Computed values

According to r²SCAN, the substitutional Co-Cl pair (both on Cu sites) in Cu (Fm-3m, #225) (108-site supercell, 3.60 Å apart, on lattice sites 3.57 Å apart, sharing 4 host neighbours) (remark: a lower filling of the d orbitals may be missing) has a magnetic moment on the Co atom of 1.88 μB and a magnetic moment on the Cl atom of 0.00 μB.